Simulation summary

ωB97M-V//r²SCAN+rVV10 gives MoOF4 adsorbed on a full inhibitor layer of (dimethylamino)trimethylsilane (bound by SiMe3(NMe2) + H* → SiC3H9* + C2H7N; 2.8 per nm²), less one molecule per cell, on amorphous SiO<sub>2</sub> surface with an OH density of 4.1 nm⁻² (1.45 nm² cell) (remark: not checked against measurements; one patch of a glass that a learned potential made; the slab has a lower form) a molecular ΔE<sub>ads</sub> (negative for binding) of -0.82 eV.
rev-vdW-DF2//r²SCAN+rVV10 gives tetrakis(tert-butoxo)hafnium adsorbed on a full inhibitor layer of bis(dimethylamino)dimethylsilane (bound by SiMe2(NMe2)2 → SiC4H12N* + C2H6N*; 1.3 per nm²), less one molecule per cell, on clean tungsten (110) surface (1.48 nm² cell) (remark: not checked against measurements; crowded by its periodic images) a molecular ΔE<sub>ads</sub> (negative for binding) of -0.59 eV.
ωB97M-V//r²SCAN+rVV10 gives H2 adsorbed on amorphous Si3N4 with 4.3 NH2 and 4.3 NH per nm², carrying the product of N-H* + MoO2Br2 → N-MoO2Br* + HBr (1.16 nm² cell) (remark: not checked against measurements; one patch of a glass that a learned potential made; the precursor's own reaction is doubtful; the slab has a lower form) a molecular ΔE<sub>ads</sub> (negative for binding) of -0.12 eV.
optB88-vdW//r²SCAN+rVV10 gives tricarbonyl(2,3-dimethylbutadiene)ruthenium adsorbed on a full inhibitor layer of ethanol (bound by EtOH → C2H5O* + ½ H2; 5.7 per nm²) on clean ruthenium (0001) surface (1.57 nm² cell) (remark: not checked against measurements) a molecular ΔE<sub>ads</sub> (negative for binding) of -0.60 eV.
rev-vdW-DF2//r²SCAN+rVV10 predicts that tetrakis(ethylmethylamido)hafnium adsorbed on a full inhibitor layer of bis(dimethylamino)dimethylsilane (bound by SiMe2(NMe2)2 + H* → SiC4H12N* + C2H7N; 1.7 per nm²) on amorphous HfO<sub>2</sub> surface with an OH density of 6.7 nm⁻² (1.19 nm² cell) (remark: not checked against measurements; one patch of a glass that a learned potential made) has a molecular ΔE<sub>ads</sub> (negative for binding) of -0.85 eV.